First-principles data

compound  case  theory  remark  defect-induced band shift relative to the Fermi level in cation plane 7 [eV]  defect-induced band shift relative to the Fermi level in cation plane 8 [eV]
ferroelectric o-phase (Pca21) Hf0.5Zr0.5O2 (001) layer between two grounded Nb (110) contacts  8 cation planes thick, ordered alloy, bcc Nb strained to fit the film, abrupt single-domain model, polarization counted from cubic fluorite, polarized from bottom to top, with one O moved from the film's outermost layer into the electrode at the bottom interface, one per 79 Å², neutral cell, planes counted from the interface that the polarization points away from  r2SCAN+rVV10  not checked against measurements  -0.01  0.00